Relaxed structures from a DFT study of these cases:
- H in place of one Ti atom 0.2 Å below the TiN(100) surface; H sits at the side of the vacancy
- H in place of one Ti atom 2.2 Å below the TiN(100) surface; H sits at the side of the vacancy
- H in place of one Ti atom 4.2 Å below the TiN(100) surface; H sits at the side of the vacancy

They can include metastable forms, forms that only their symmetry keeps from distorting, and reference structures, such as a clean host or a free molecule. Many lattices were held, and may come from another functional. Learned potentials proposed many of the starting structures, and made any amorphous part.

A slab (1 H, 48 N and 47 Ti atoms), relaxed in rev-vdW-DF2 with the first 32 atoms held:
96
Lattice="8.4645 0 0 0 8.4645 0 0 0 24.1" pbc="T T F"
N 0 0 5.5
Ti 2.116 0 5.5
N 4.232 0 5.5
Ti 6.348 0 5.5
Ti 0 2.116 5.5
N 2.116 2.116 5.5
Ti 4.232 2.116 5.5
N 6.348 2.116 5.5
N 0 4.232 5.5
Ti 2.116 4.232 5.5
N 4.232 4.232 5.5
Ti 6.348 4.232 5.5
Ti 0 6.348 5.5
N 2.116 6.348 5.5
Ti 4.232 6.348 5.5
N 6.348 6.348 5.5
Ti 0 0 7.616
N 2.116 0 7.616
Ti 4.232 0 7.616
N 6.348 0 7.616
N 0 2.116 7.616
Ti 2.116 2.116 7.616
N 4.232 2.116 7.616
Ti 6.348 2.116 7.616
Ti 0 4.232 7.616
N 2.116 4.232 7.616
Ti 4.232 4.232 7.616
N 6.348 4.232 7.616
N 0 6.348 7.616
Ti 2.116 6.348 7.616
N 4.232 6.348 7.616
Ti 6.348 6.348 7.616
Ti 2.116 0.002 9.719
Ti 6.348 0.008 9.733
N 2.116 2.117 9.74
Ti 4.234 2.118 9.725
N 6.348 2.116 9.739
Ti 8.463 2.118 9.725
Ti 2.116 4.231 9.723
N 4.234 4.234 9.741
Ti 6.348 4.224 9.725
N 8.462 4.234 9.741
Ti 0.003 6.347 9.722
N 2.116 6.348 9.737
Ti 4.229 6.347 9.722
N 6.348 6.347 9.702
N 0 8.463 9.74
N 4.232 8.463 9.74
N 4.235 2.118 11.82
N 8.461 2.118 11.82
N 2.116 4.236 11.816
N 6.348 4.229 11.827
N 0.002 6.349 11.827
N 4.23 6.349 11.827
Ti 6.348 6.356 11.784
N 2.116 8.464 11.811
N 6.348 8.463 11.821
Ti 2.116 2.121 11.88
Ti 6.348 2.109 11.868
Ti -0.001 4.237 11.874
Ti 4.233 4.237 11.874
Ti 2.116 6.346 11.852
Ti 0.003 8.462 11.872
Ti 4.229 8.462 11.872
Ti 2.116 0.013 13.908
Ti 0.002 2.115 13.93
Ti 4.229 2.115 13.93
Ti 2.116 4.227 13.919
Ti 6.348 4.321 13.945
N 6.348 6.35 13.911
Ti 6.348 8.375 13.91
N 2.116 2.124 13.97
N 6.348 2.103 13.979
N 4.239 4.241 13.977
N 8.457 4.241 13.977
N 2.116 6.347 13.955
Ti 4.33 6.352 13.951
Ti 8.367 6.352 13.95
N 4.233 8.46 13.971
N 8.463 8.46 13.971
Ti 6.348 2.118 15.945
Ti 2.116 2.158 15.937
Ti 4.283 4.286 15.945
Ti 8.413 4.287 15.945
Ti 2.116 6.311 15.924
Ti 0.081 8.427 15.935
Ti 4.151 8.428 15.935
N 0.092 6.362 16.047
N 4.139 6.361 16.047
N 6.348 0.03 16.139
N 4.238 2.117 16.103
N 8.458 2.117 16.103
N 6.348 4.096 16.05
N 2.116 4.246 16.104
N 2.116 8.461 16.108
H 6.348 7.543 16.546

A slab (1 H, 48 N and 47 Ti atoms), relaxed in rev-vdW-DF2 with the first 32 atoms held:
96
Lattice="8.4645 0 0 0 8.4645 0 0 0 24.1" pbc="T T F"
N 0 0 5.5
Ti 2.116 0 5.5
N 4.232 0 5.5
Ti 6.348 0 5.5
Ti 0 2.116 5.5
N 2.116 2.116 5.5
Ti 4.232 2.116 5.5
N 6.348 2.116 5.5
N 0 4.232 5.5
Ti 2.116 4.232 5.5
N 4.232 4.232 5.5
Ti 6.348 4.232 5.5
Ti 0 6.348 5.5
N 2.116 6.348 5.5
Ti 4.232 6.348 5.5
N 6.348 6.348 5.5
Ti 0 0 7.616
N 2.116 0 7.616
Ti 4.232 0 7.616
N 6.348 0 7.616
N 0 2.116 7.616
Ti 2.116 2.116 7.616
N 4.232 2.116 7.616
Ti 6.348 2.116 7.616
Ti 0 4.232 7.616
N 2.116 4.232 7.616
Ti 4.232 4.232 7.616
N 6.348 4.232 7.616
N 0 6.348 7.616
Ti 2.116 6.348 7.616
N 4.232 6.348 7.616
Ti 6.348 6.348 7.616
N 0 0.002 9.741
Ti 2.119 0.003 9.723
N 4.232 0.003 9.738
Ti 6.345 0.003 9.723
Ti 0 2.116 9.742
N 2.119 2.116 9.738
Ti 4.232 2.116 9.694
N 6.345 2.116 9.738
N 0 4.23 9.74
Ti 2.119 4.229 9.723
N 4.232 4.229 9.738
Ti 6.345 4.229 9.723
Ti 0 6.348 9.734
N 2.118 6.348 9.741
Ti 4.232 6.348 9.742
N 6.346 6.348 9.74
N 2.118 0.002 11.815
N 6.346 0.002 11.815
N 0 2.116 11.813
N 4.232 2.116 11.768
N 2.118 4.23 11.815
N 6.346 4.23 11.815
N 0 6.349 11.808
N 4.232 6.349 11.813
Ti 0 0.007 11.869
Ti 4.232 0.045 11.9
Ti 2.16 2.116 11.9
Ti 6.304 2.116 11.9
Ti 0 4.226 11.869
Ti 4.232 4.188 11.9
Ti 2.122 6.348 11.869
Ti 6.342 6.348 11.869
Ti 2.152 0.036 13.907
Ti 6.312 0.036 13.907
Ti 0 2.116 13.894
Ti 2.152 4.197 13.907
Ti 6.312 4.197 13.907
Ti 0 6.349 13.896
Ti 4.232 6.349 13.894
N 0 0.003 13.962
N 2.104 2.116 13.973
N 6.36 2.116 13.973
N 0 4.23 13.962
N 4.232 4.245 13.973
N 2.119 6.348 13.962
N 6.346 6.348 13.961
N 4.232 8.453 13.973
H 4.232 2.116 15.044
Ti 2.058 2.116 15.91
Ti 6.406 2.116 15.91
Ti 0 4.247 15.922
Ti 4.232 4.29 15.91
Ti 2.101 6.348 15.922
Ti 6.363 6.348 15.922
Ti 4.232 8.407 15.91
Ti 0 8.45 15.922
N 2.12 0.004 16.101
N 6.344 0.004 16.101
N 0 2.116 16.098
N 4.232 2.116 16.098
N 2.12 4.228 16.101
N 6.344 4.228 16.101
N 0 6.349 16.109
N 4.232 6.348 16.098

A slab (1 H, 48 N and 47 Ti atoms), relaxed in rev-vdW-DF2 with the first 32 atoms held:
96
Lattice="8.4645 0 0 0 8.4645 0 0 0 24.1" pbc="T T F"
N 0 0 5.5
Ti 2.116 0 5.5
N 4.232 0 5.5
Ti 6.348 0 5.5
Ti 0 2.116 5.5
N 2.116 2.116 5.5
Ti 4.232 2.116 5.5
N 6.348 2.116 5.5
N 0 4.232 5.5
Ti 2.116 4.232 5.5
N 4.232 4.232 5.5
Ti 6.348 4.232 5.5
Ti 0 6.348 5.5
N 2.116 6.348 5.5
Ti 4.232 6.348 5.5
N 6.348 6.348 5.5
Ti 0 0 7.616
N 2.116 0 7.616
Ti 4.232 0 7.616
N 6.348 0 7.616
N 0 2.116 7.616
Ti 2.116 2.116 7.616
N 4.232 2.116 7.616
Ti 6.348 2.116 7.616
Ti 0 4.232 7.616
N 2.116 4.232 7.616
Ti 4.232 4.232 7.616
N 6.348 4.232 7.616
N 0 6.348 7.616
Ti 2.116 6.348 7.616
N 4.232 6.348 7.616
Ti 6.348 6.348 7.616
N 0 0 9.738
Ti 2.124 0.008 9.72
N 4.232 0.006 9.737
Ti 6.341 0.007 9.72
Ti 0 2.116 9.729
N 2.122 2.116 9.737
Ti 4.232 2.116 9.685
N 6.342 2.116 9.737
N 0 4.232 9.738
Ti 2.124 4.225 9.72
N 4.232 4.226 9.737
Ti 6.341 4.225 9.72
Ti 0 6.348 9.729
N 2.116 6.348 9.738
Ti 4.232 6.348 9.729
N 6.348 6.348 9.738
N 2.117 0.001 11.808
N 6.347 0.001 11.808
N 0 2.116 11.812
N 2.117 4.231 11.808
N 6.347 4.231 11.808
N 0 6.348 11.811
N 4.232 6.348 11.812
Ti 0 0.002 11.865
Ti 2.05 2.116 11.876
N 4.232 2.116 11.862
Ti 6.415 2.116 11.875
Ti 0 4.23 11.865
Ti 4.232 4.299 11.875
Ti 2.118 6.348 11.865
Ti 6.347 6.348 11.865
Ti 4.232 8.398 11.876
H 4.232 2.116 12.901
Ti 2.157 0.041 13.905
Ti 6.307 0.041 13.905
Ti 0 2.116 13.895
Ti 2.157 4.191 13.905
Ti 6.307 4.191 13.905
Ti 0 6.348 13.909
Ti 4.232 6.348 13.895
N 0 0.003 13.963
N 2.11 2.116 13.954
N 6.354 2.116 13.954
N 0 4.229 13.963
N 4.232 4.238 13.954
N 2.119 6.348 13.963
N 6.345 6.348 13.963
N 4.232 8.458 13.954
Ti 0 0.02 15.924
Ti 4.232 0.056 15.901
Ti 2.172 2.116 15.901
Ti 6.292 2.116 15.901
Ti 0 4.212 15.924
Ti 4.232 4.176 15.901
Ti 2.136 6.348 15.924
Ti 6.328 6.348 15.924
N 2.119 0.003 16.073
N 6.345 0.003 16.073
N 0 2.116 16.086
N 2.119 4.229 16.073
N 6.345 4.229 16.073
N 0 6.348 16.1
N 4.232 6.348 16.086
N 4.232 2.116 16.215

A slab (1 H, 48 N and 47 Ti atoms), relaxed in rev-vdW-DF2 with the first 32 atoms held:
96
Lattice="8.4645 0 0 0 8.4645 0 0 0 24.1" pbc="T T F"
N 0 0 5.5
Ti 2.116 0 5.5
N 4.232 0 5.5
Ti 6.348 0 5.5
Ti 0 2.116 5.5
N 2.116 2.116 5.5
Ti 4.232 2.116 5.5
N 6.348 2.116 5.5
N 0 4.232 5.5
Ti 2.116 4.232 5.5
N 4.232 4.232 5.5
Ti 6.348 4.232 5.5
Ti 0 6.348 5.5
N 2.116 6.348 5.5
Ti 4.232 6.348 5.5
N 6.348 6.348 5.5
Ti 0 0 7.616
N 2.116 0 7.616
Ti 4.232 0 7.616
N 6.348 0 7.616
N 0 2.116 7.616
Ti 2.116 2.116 7.616
N 4.232 2.116 7.616
Ti 6.348 2.116 7.616
Ti 0 4.232 7.616
N 2.116 4.232 7.616
Ti 4.232 4.232 7.616
N 6.348 4.232 7.616
N 0 6.348 7.616
Ti 2.116 6.348 7.616
N 4.232 6.348 7.616
Ti 6.348 6.348 7.616
N 0.002 0.003 9.739
N 4.229 -0.001 9.741
Ti 0.004 2.116 9.709
N 2.116 2.116 9.74
Ti 4.229 2.116 9.729
N 6.348 2.116 9.737
N 0.002 4.23 9.739
N 4.229 4.233 9.741
Ti 6.347 4.244 9.733
Ti 0.032 6.348 9.668
N 2.113 6.348 9.686
N 6.356 6.348 9.743
Ti 6.347 8.453 9.733
Ti 2.121 4.278 9.772
Ti 4.192 6.349 9.773
Ti 2.121 8.419 9.772
N 2.115 0.011 11.818
N 0.007 2.116 11.809
N 4.228 2.116 11.809
N 2.115 4.221 11.818
N 6.353 4.244 11.813
N 0.09 6.348 11.824
H 1.13 6.348 11.788
N 4.305 6.348 11.818
N 6.353 8.453 11.813
Ti 0.039 0.059 11.866
Ti 2.116 2.116 11.867
Ti 6.348 2.116 11.868
Ti 0.039 4.173 11.866
Ti 4.178 4.279 11.858
Ti 6.377 6.348 11.875
Ti 4.178 8.418 11.858
Ti 0.002 2.116 13.919
Ti 4.228 2.116 13.9
Ti 2.117 4.269 13.885
Ti 6.35 4.255 13.899
Ti 4.218 6.348 13.889
Ti 2.117 8.428 13.885
Ti 6.35 8.442 13.9
N 0.002 0.003 13.973
N 2.116 2.116 13.956
N 6.346 2.116 13.965
N 0.002 4.229 13.973
N 4.227 4.234 13.962
Ti 0.001 6.348 13.971
N 6.347 6.349 13.956
N 4.227 8.463 13.962
N 2.111 6.348 14.056
Ti 0.004 0.009 15.947
Ti 4.225 0.003 15.934
Ti 2.12 2.116 15.927
Ti 6.341 2.116 15.933
Ti 0.004 4.223 15.947
Ti 4.225 4.23 15.934
Ti 6.351 6.348 15.937
Ti 2.111 6.349 16.014
N 0.002 2.116 16.111
N 4.226 2.116 16.101
N 2.117 4.238 16.102
N 6.342 4.235 16.103
N 0.008 6.348 16.135
N 4.222 6.348 16.104
N 2.117 8.459 16.102
N 6.342 8.462 16.103

A slab (1 H, 48 N and 47 Ti atoms), relaxed in rev-vdW-DF2 with the first 32 atoms held:
96
Lattice="8.4645 0 0 0 8.4645 0 0 0 24.1" pbc="T T F"
N 0 0 5.5
Ti 2.116 0 5.5
N 4.232 0 5.5
Ti 6.348 0 5.5
Ti 0 2.116 5.5
N 2.116 2.116 5.5
Ti 4.232 2.116 5.5
N 6.348 2.116 5.5
N 0 4.232 5.5
Ti 2.116 4.232 5.5
N 4.232 4.232 5.5
Ti 6.348 4.232 5.5
Ti 0 6.348 5.5
N 2.116 6.348 5.5
Ti 4.232 6.348 5.5
N 6.348 6.348 5.5
Ti 0 0 7.616
N 2.116 0 7.616
Ti 4.232 0 7.616
N 6.348 0 7.616
N 0 2.116 7.616
Ti 2.116 2.116 7.616
N 4.232 2.116 7.616
Ti 6.348 2.116 7.616
Ti 0 4.232 7.616
N 2.116 4.232 7.616
Ti 4.232 4.232 7.616
N 6.348 4.232 7.616
N 0 6.348 7.616
Ti 2.116 6.348 7.616
N 4.232 6.348 7.616
Ti 6.348 6.348 7.616
Ti 6.348 0 9.723
Ti 0 2.116 9.723
N 2.116 2.116 9.734
Ti 4.232 2.116 9.723
N 6.348 2.116 9.733
N 0.003 4.235 9.736
N 4.229 4.235 9.736
Ti 6.348 4.232 9.724
N 2.116 6.348 9.682
N 6.348 6.348 9.734
N 0.003 8.462 9.736
N 4.229 8.462 9.736
Ti 2.116 4.283 9.772
Ti 0.05 6.348 9.772
Ti 4.182 6.348 9.772
Ti 2.116 8.414 9.772
N 2.116 0.02 11.812
N 0.003 2.116 11.806
N 4.229 2.116 11.806
N 2.116 4.212 11.812
N 6.348 4.235 11.806
Ti 0.048 4.28 11.849
Ti 4.184 4.28 11.849
N 4.252 6.348 11.812
N 8.444 6.348 11.812
Ti 0.048 8.417 11.849
Ti 4.184 8.417 11.849
N 6.348 8.461 11.806
Ti 2.116 2.116 11.858
Ti 6.348 2.116 11.859
Ti 6.348 6.348 11.858
H 2.115 6.35 12.845
Ti 2.116 0.078 13.887
Ti 0.011 2.116 13.894
N 2.116 2.116 13.935
Ti 4.221 2.116 13.894
Ti 2.116 4.155 13.887
Ti 6.348 4.243 13.894
N 2.116 6.348 13.887
Ti 4.309 6.348 13.887
N 6.348 6.349 13.935
Ti 8.387 6.348 13.887
Ti 6.348 8.454 13.894
N 6.348 2.116 13.953
N 0.004 4.236 13.95
N 4.228 4.236 13.95
N 0.004 8.46 13.95
N 4.228 8.46 13.95
Ti 2.116 2.116 15.928
Ti 6.348 2.116 15.923
Ti 0.011 4.243 15.92
Ti 4.221 4.243 15.92
Ti 2.116 6.349 15.9
Ti 6.348 6.349 15.928
Ti 0.011 8.454 15.92
Ti 4.221 8.454 15.92
N 6.348 0.001 16.094
N -0.001 2.116 16.094
N 4.232 2.116 16.094
N 2.116 4.25 16.081
N 6.348 4.232 16.094
N 0.017 6.349 16.081
N 4.215 6.349 16.081
N 2.116 8.448 16.081
